DFT-HSE06 predicts that RbLuSe2O6 (P6_3mc) has a computed energy band gap of 6.26 eV.

r2SCAN+rVV10 gives C29H32N4O4 (I-4) an ab-plane effective electron mass of 7.2 m_0 and an electron effective mass along c of 40 m_0.

r2SCAN+U gives CrIrO4 (Cmmm) an average Bader volume per Cr atom of 7.5 Å^3, an average Bader volume per Ir atom of 11.4 Å^3 and an average Bader volume per O atom of 10.6 Å^3.

DFT-r2SCAN gives RhNiYSi2 (I-4m2) an enthalpy of formation of -0.99 eV atom⁻¹.

r2SCAN+rVV10 gives ordered Sr0.5Ca0.5As (P-62m) an ab-plane effective electron mass of 9.0 m_0 and an electron effective mass along c of 0.095 m_0.

DFT-r2SCAN predicts that CrTi5Sb2 (I4/mcm) has a maximum integrated spin magnetization within an atomic sphere of 2.09 μB.

r2SCAN+rVV10 gives ordered PuI0.5Cl1.5 (C2/m) a DOS at the Fermi level (SOC included) of 0.45 per eV per atom.

DFT-r2SCAN predicts that Ga3Rh4Y2Ge (P-4m2) has a ħω_p (intraband, unscreened) of 3.90 eV, a minimum unscreened plasma energy over polarizations of 2.88 eV, a lowest plasmon excitation energy of 13.67 eV, a plasmonic quality factor −ε1/ε2 at 633 nm of 0.18, an αs (opaque sample) of 39 % and a luminous transmittance of a 10 nm thick film of 27 %.

DFT-HSE06 predicts that (H3O)4(SO4)2·9H2O (Cm) has a computed minimum direct band gap of 7.24 eV and a computed Eg (with SOC) of 7.24 eV.

DFT-r2SCAN gives Ca3Ni2Cu2Sb4 (P-3m1) a C_abs/V of a small sphere in water (400–700 nm) of 14 μm²/μm³ and a C_abs/V of a small sphere in water (700–1350 nm) of 9.7 μm²/μm³.

DFT-r2SCAN gives HfUN2 (R-3m) a principal EFG component Vzz at the Hf site of 0.81 ×10²¹ V/m², a Hf-site field-gradient asymmetry parameter of 0.00, a magnitude of the Hf quadrupole coupling constant of 66.4 MHz, a highest zero-field quadrupole resonance frequency of the Hf nuclei of 14.2 MHz, a principal EFG component Vzz at the N site of -0.09 ×10²¹ V/m² and a N-site field-gradient asymmetry parameter of 0.00.

r2SCAN+U predicts that NiNd2O4 (I4/mmm) has an average Bader volume per Nd atom of 16.4 Å^3, an average Bader volume per Ni atom of 7.6 Å^3 and an average Bader volume per O atom of 12.5 Å^3.

r2SCAN+U+rVV10 gives Cs3V2Cl9 (P63/mmc) a magnetization M of 0.00 Bohr magnetons per atom.

r2SCAN+rVV10 gives InHg2AgSe4 (Cm) a modulus of rigidity of 12.1 GPa, a Young's modulus of elasticity of 33.3 GPa, a lateral contraction ratio ν of 0.38, a mass density of 6.93 g/cc, a B of 44.3 GPa and an elastic anisotropy (universal index) of 0.35.

DFT-r2SCAN gives MgAg3Zn2 (P4/mmm) a reflectivity (450 nm) of 61 %, a reflectivity (550 nm) of 55 %, a reflectivity (633 nm) of 79 % and a reflectivity (650 nm) of 83 %.

DFT-r2SCAN gives Ga2AuCa3 (Cmmm) a ħω_p (intraband, unscreened) of 5.70 eV, a minimum unscreened plasma energy over polarizations of 5.33 eV, a lowest plasmon excitation energy of 11.40 eV, a plasmonic quality factor −ε1/ε2 at 633 nm of 0.97, an αs (opaque sample) of 30 % and a luminous transmittance of a 10 nm thick film of 42 %.